When the wet-etch step in which HF in water breaks the Sc-O bond of the Sc2O3 cluster model ScF2(H2O)-OSc(OH)2(H2O) (with 3 extra explicit water molecules and 1 M etchant, route where the new group first attaches to the metal) is calculated with ωB97M-V/SMD//B3LYP-D4 (remark: this method missed its lab check; includes the metal's uptake of water; the metal may hold too few waters; forms with a further bridge, which can be much lower, were left out), the Gibbs free energy of association of the separated reactants into the reactant complex at 25 °C is -74.6 kJ mol⁻¹, the G(TS1) − G(separated reactants) for Sc–F formation at 25 °C is -59.2 kJ mol⁻¹, the Gibbs free energy of the intermediate (bond intact, new non-water ligand on the metal) relative to the separated reactants at 25 °C is -126.2 kJ mol⁻¹ and the Gibbs energy ΔG of the post-reactive complex relative to the reactants at infinite separation (25 °C) is -73.3 kJ mol⁻¹.

When aqueous-phase rupture of the Si–O linkage in SiF3-OSi(OH)3, a cluster mimicking SiO2, by OH⁻ in the presence of N(CH3)4⁺ (with 3 extra water molecules treated explicitly, 1 mol L⁻¹ preassembled etchant, via an associative pathway) is calculated with ωB97M-V/SMD//B3LYP-D4 (remark: this method missed its lab check), the Gibbs free energy of association of the separated reactants into the reactant complex at 25 °C is -34.7 kJ mol⁻¹, the ΔG_TS1 referenced to the separate reactants (Si–O bond making and H transfer, T = 25 °C) is -30.2 kJ mol⁻¹, the free energy of intermediate 1 (adduct) at 25 °C with respect to the separated reactants is -96.5 kJ mol⁻¹, the Gibbs free energy change ΔG on going from the separated reactants to the second TS (Si–O bond formation) at 25 °C is -59.1 kJ mol⁻¹, the Gibbs free energy change from the separated reactants to the second intermediate, an adduct, at 25 °C is -66.9 kJ mol⁻¹ and the Gibbs free energy of TS3 (3 H transfers) relative to the separated reactants at 25 °C is -27.3 kJ mol⁻¹.

We ran ωB97M-V/C-PCM//B3LYP-D4 on the aqueous cleavage of the Si-O bond of Si(OH)2-O in the ring Si(OH)2O(Si(OH)2O) (a cluster model of strained SiO2) by H3PO4 (3 additional explicit water molecules, 1 M etchant, associative mechanism) (remark: this method missed its lab check) and found that its Gibbs free energy of association of the separated reactants into the reactant complex at 25 °C is 16.1 kJ mol⁻¹, its free energy of intermediate 1 (adduct) at 25 °C with respect to the separated reactants is 1.4 kJ mol⁻¹, its G_rel of the 2nd TS (H transfer, 25 °C, reference: reactants at infinite separation) is 6.5 kJ mol⁻¹, its Gibbs free energy change from the separated reactants to the second intermediate, an adduct, at 25 °C is 6.9 kJ mol⁻¹, its free energy of TS3 with respect to the isolated reactants at 25 °C for Si–O bond cleavage with 3 hydrogen transfers is 18.4 kJ mol⁻¹ and its Gibbs energy ΔG of the post-reactive complex relative to the reactants at infinite separation (25 °C) is -66.4 kJ mol⁻¹.

We ran r2SCAN-D4/SMD//B3LYP-D4 on the wet-etch step in which HCl in water breaks the Ga-Sb bond of the GaSb cluster model Ga(OH)2(H2O)-SbH2 (3 additional explicit water molecules, 1 M preassociated etchant, incoming ligand binds to the metal first) (remark: this method missed its lab check; includes the metal's uptake of water; the metal may hold too few waters) and found that its Gibbs free energy of association of the separated reactants into the reactant complex at 25 °C is -32.5 kJ mol⁻¹, its G(TS1) − G(separated reactants) for Ga–Cl formation at 25 °C is -11.6 kJ mol⁻¹, its Gibbs free energy of the first intermediate (bond intact, new non-water ligand on the metal) relative to the separated reactants at 25 °C is -51.4 kJ mol⁻¹, its ΔG(TS2, 2 H transfers) vs. separated reactants at 25 °C is 39.4 kJ mol⁻¹, its second-intermediate free energy referenced to the free reactants (bond not yet broken, entering group other than water bonded to the metal, 25 °C) is 17.7 kJ mol⁻¹ and its Gibbs energy of the third transition state relative to the separated reactants (Ga-O forms and Ga-Sb breaks, 25 °C) is 24.7 kJ/mol.